DFT results

Formula; Symmetry; Case; Functional; Remark; E_f [eV]
Sn2Si4CGe5; P1; neutral germanium self-interstitial (Ge_i), 24 atoms per supercell, pure elements as reference; DFT-LDA; doubtful: it includes the strain energy of another functional's geometry; 2.27